When the reaction O-VOCl2* + H2O → O-VCl2(OH)2* (addition across a double bond; following O-H* + VOCl3 → O-VOCl2* + HCl; the grafted V is bonded to one O of the surface) on α-cristobalite SiO2(101) with 4.9 single silanols per nm² (1.63 nm² cell) is calculated with transition-state theory on RPBE//r²SCAN+rVV10 (remark: not checked against measurements), the log10 k_ads→TS (k in s⁻¹) at 300 °C is -0.2 and the log10 k_ads→TS (k in s⁻¹) at 400 °C is 1.4.